Computed values

r2SCAN+rVV10 run on Rb4CeNp3S8 (R-3m) finished: heat of formation = -2.0 eV/atom
r2SCAN+rVV10 run on Ba3 Bi1 P1 (Pnma, No. 62) finished: heat of formation = -1.2 eV/atom
r2SCAN+rVV10 run on C13H6F5NO2 (P-1, No. 2) finished: heat of formation = -0.5 eV/atom
DFT-r2SCAN run on PdCuZn6 (R-3m) finished: heat of formation = -0.2 eV/atom